First-principles data

Crystal & System & Functional & Remark & Result \\
\hline
OSG (SiCOH) with one methyl group per three Si atoms (modeled as Si$_{30}$C$_{10}$O$_{55}$H$_{30}$) & reaction Si-O + HBr → Si-Br + H-O of one molecule with one Si-O bond, single typical site: bond length 1.61 Å, Si under attack with 4 O neighbors, departing O with 2 Si neighbors and a bond angle of 138° & PBE0-D3(BJ) on r2SCAN+rVV10 geometries & barely checked against measurements; the glass is a bond-switching model; probably about 0.2 eV too low, to judge by coupled cluster on molecules & reaction barrier measured from the free molecule and the empty glass 1.60 eV; barrier to reaction from the molecule's energetically most favourable state beside the bond 2.08 eV \\
In$_2$O$_3$ (amorphous) & reaction In-O + H2 → In-H + H-O of one molecule with one In-O bond, one site picked for a low TS, d(In–O) = 2.13 Å, CN(attacked In) = 5 O, CN(leaving O) = 4 In, ∠In–O–In = 102°, 112°, 141° to the bond & rev-vdW-DF2 on r2SCAN+rVV10 geometries & barely checked against measurements; a learned potential made the glass; other bonds change too; probably about 0.2 eV too low, to judge by coupled cluster on molecules; the search is unsure in glasses with a metal; reducing the cations instead may be far more favourable; includes a lasting rearrangement of the glass & reaction barrier measured from the free molecule and the empty glass 1.02 eV \\
InGaZnO$_4$ (amorphous) & reaction Ga-O + NH3 → Ga-NH2 + H-O of one molecule with one Ga-O bond, scission of one typical 1.84 Å bond, first shell of attacked Ga: 4 O, of departing O: 2 Ga + 1 Zn, O-centered angles involving this bond 118° and 122° & rev-vdW-DF2 on r2SCAN+rVV10 geometries & barely checked against measurements; a learned potential made the glass; other bonds change too; probably about 0.2 eV too low, to judge by coupled cluster on molecules; the search is unsure in glasses with a metal; the attacked bond doesn't fully break & reaction barrier measured from the free molecule and the empty glass 2.28 eV \\
GeS$_2$ (amorphous) & reaction S-S + H2O → S-OH + H-S of one molecule with one S-S bond, one 2.06 Å S–S bond picked for a low transition state, attacked S bonded to 1 S and 1 Ge, leaving S bonded to 1 S and 1 Ge at 106° to the bond & r2SCAN on r2SCAN+rVV10 geometries & barely checked against measurements; a learned potential made the glass; other bonds change too; probably about 0.2 eV too low, to judge by coupled cluster on molecules & reaction barrier measured from the free molecule and the empty glass 2.02 eV; barrier to reaction from the molecule's energetically most favourable state beside the bond 2.14 eV \\